Tl2TeO3 in P6_3 by a calculation of effective masses (r²SCAN on HSE06's structure, without spin-orbit coupling) → hole effective mass in the lightest direction 0.69 m0, largest principal effective mass of holes 1.39 m0, splitting between the top two valence bands at the VBM 0.43 eV, smallest splitting between the lowest and next conduction bands near the conduction band minimum 0.30 eV, smallest energy separation to the next band among states near the valence band maximum 0.26 eV